Calculated properties

PBE with spin-orbit coupling run on Nb2HTe4 (R3m) finished: average spin-splitting energy ΔE at E_F in PBE = 108 meV